{"formula": "eta carbide (Fe2C)", "case": "+3% biaxial strain in the (100) plane", "xc": "LDA", "density of states within about 0.2 eV of the Fermi level [states/eV per atom]": 0.774, "spin polarisation near the Fermi level [%]": -57.70, "largest spin moment on one atom [μB]": 1.801}
{"formula": "Al2InBP4", "sg": "P3m1", "case": "+1.5% uniaxial strain along [0001], other dimensions held", "xc": "GFN1-xTB (tight binding)", "remark": "without LO-TO splitting", "highest zone-center phonon frequency [cm⁻¹]": 624}
{"formula": "NiCoSi4", "sg": "R-3m", "case": "+1% uniaxial strain along [1-100]", "xc": "GFN1-xTB (tight binding)", "energy relative to the unstrained cell [meV/atom]": -0.139, "uniaxial stress, positive in tension [GPa]": 0.314}
{"formula": "Zn2AuMn3", "sg": "Cmmm", "xc": "GGA-PBEsol", "volume [Å³ per atom]": 13.8}
{"formula": "VWZr2O8", "sg": "Cmmm", "case": "-1.5% biaxial strain in the (001) plane", "xc": "HSE", "net magnetic moment [μB per atom]": 0.25}
{"formula": "ReMo2S5Se", "case": "ultrathin sheet, +0.8% biaxial strain in its plane", "xc": "LDA", "remark": "doubtful", "work function [eV]": 4.26}
{"formula": "Ga3N2As", "sg": "Imm2", "xc": "PBE+D4", "density of states within about 0.2 eV of the Fermi level [states/eV per atom]": 0.049}
{"formula": "GaIn2BiSe6", "sg": "R3", "case": "+1.8% shear strain between [11-20] and [0001]", "xc": "GGA-PBE", "mean distance to the nearest neighbour [Å]": 2.687, "shortest distance from Se to its first shell of neighbours [Å]": 2.627, "longest distance from Se to its first shell of neighbours [Å]": 3.038}